F solute occupying an interstitial site at a Σ75 (3 4̄ 0)/(2 1̄1 10) asymmetric boundary in bcc Mo, θ = 52.2°, site ranked 41 of 129 by stability with a machine-learned interatomic potential (1 = most stable), 0.67 solute atoms/nm²
functional: DFT-r2SCAN
remark: it moved off that site as it relaxed
shortest F-Mo distance: 2.09 Å
Bader charge of the F solute: -0.81 e
Voronoi volume of the F solute: 13.9 Å³